We ran HSEsol on Cu8In4Al4OS15 [P1, triclinic] (non-spin-polarized) and found that its formation energy is -0.86 eV per atom. We ran r2SCAN on Cr3NiP4 [Pm, monoclinic] and found that its net magnetic moment is 0.00 μB per atom. We ran r2SCAN on scheelite-type BaWO4(101) surface and found that its surface energy is 0.55 J/m². When TiGaGe(010) surface [Cmcm, orthorhombic] is calculated with r2SCAN, the work function is 4.16 eV. When NiIn18Mo2O36(001) surface [P1, triclinic] is calculated with r2SCAN, the surface energy is 0.73 J/m². We ran r2SCAN on Nd2ThSi4 [Immm, orthorhombic] and found that its volume is 22.4 Å³ per atom. When V6MnGa(11-20) surface [R-3m, rhombohedral] is calculated with r2SCAN, the work function is 4.58 eV. When AlTaO3 [C2/m] is calculated with HSE06, the computed band gap is 1.03 eV. When bismuth-site niobium (Nb_Bi) in Bi7Ta3O18 [C2/m, monoclinic] is calculated with the study of a defect in HSE06 (with r²SCAN's lattice and size correction), the defect's donor level by HSE06, below the conduction-band bottom is 1.15 eV and the defect's deepest level by HSE06, from the nearer band edge is 1.15 eV. When Pd5Te2 [C2/m] is calculated with r2SCAN, the density is 10.67 g/cm³, the energy above competing phases is 32 meV/atom, the cohesive energy is 3.85 eV/atom and the states at Fermi level is 0.53 per eV per atom. When Na8Sr [I4/mmm, tetragonal] is calculated with r2SCAN, the volume is 40.1 Å³ per atom. We ran HSE06 on ZnV3O8 [Iba2] and found that its computed least direct gap is 2.90 eV. We ran r2SCAN on AsPO5(012) surface [P2_12_12_1, orthorhombic] and found that its surface energy is 1.18 J/m². We ran r²SCAN, against HSE06's band edges on Na on Zn's site in α-Zn2V2O7 [C2/c] and found that its defect's donor level, below the conduction-band bottom is 3.27 eV, its defect's acceptor level, above the valence-band top is 0.76 eV and its defect's deepest level, from the nearer band edge is 0.76 eV. When PdO2 [P-3m1, trigonal] is calculated with r2SCAN, the volume is 11.8 Å³ per atom. When α-Cs2MoO4 [Pnma, orthorhombic] is calculated with r2SCAN, the bulk modulus is 22 GPa.